When Rh3VS4 [P-43m] is calculated with DFT-r2SCAN, the magnetization M is 0.00 μ_B/atom.

We ran DFT-r2SCAN on L12 NbRu3 [Pm-3m] and found that its mean Bader basin volume V_Bader of Nb is 11.9 Å3 and its mean Bader basin volume V_Bader of Ru is 15.4 Å3.

When RbNa2RhH6 [P-3m1] is calculated with DFT-r2SCAN, the density-of-states mass of conduction electrons is 0.63 m₀, the NC (300 K) is 1.3e+19 per cm³, the E_CB2 − E_CB1 is 2.44 eV, the hole mass is 21 m₀, the density-of-states mass md* for holes is 34 m₀ and the 300 K effective density of valence-band states NV is 4.9e+21 per cm³.

When ScCo4Zn8 [I4/mmm] is calculated with DFT-r2SCAN, the magnetization M is 0.44 μ_B/atom.

When K2UZrS4 [P2/m] is calculated with DFT-r2SCAN, the mean Bader basin volume V_Bader of K is 20.4 Å3, the mean Bader basin volume V_Bader of U is 20.8 Å3, the mean Bader basin volume V_Bader of Zr is 14.3 Å3 and the mean Bader basin volume V_Bader of S is 30.1 Å3.

We ran r2SCAN+rVV10 on Rb3Cu2CdCl9 [P-3m1] and found that its ΔHf is -1.54 eV/atom.

We ran DFT-r2SCAN on Ba5Pb3Cl [C2/m] and found that its electronic DOS at the Fermi energy is 0.11 per eV per atom.

When BiAlGeO5 [Pbam] is calculated with DFT-r2SCAN, the energy offset between the first and second valence bands is 0.42 eV.